Q: What does DFT (r2SCAN) give for an O atom (bonded to 2 In, 1 Ga and 1 Zn; 3.19 Å from the defect) at an O vacancy holding two H (charge 0; as two H on metals; the missing O was bonded to 1 In and 2 Ga; nearest metals Ga at 2.0 Å, Ga at 2.0 Å, In at 2.4 Å, Zn at 2.9 Å and Zn at 3.0 Å) in am-InGaZnO4 (remark: such values missed their lab check; a learned potential made the glass)?
A: The quadrupole coupling C_Q of ¹⁷O is -1.71 MHz and the field-gradient asymmetry η is 0.61.

Q: What does r²SCAN+rVV10 give for 3-hexyne adsorbed on amorphous SiO2 with 4.1 OH per nm² (coverage 0.69 per nm², intact) (remark: one small patch, and a learned potential made the glass; the surface is metastable, as it has a lower form)?
A: The deformation energy of the surface is 0.12 eV, the deformation energy of the adsorbate is 0.01 eV, the interaction energy of the deformed adsorbate and surface is -1.01 eV and the nonlocal dispersion term of the adsorption energy is -0.33 eV.